Simulation summary

W2AlGaS8 (Cm) | rev-vdW-DF2 | enthalpy of formation -0.75 eV/atom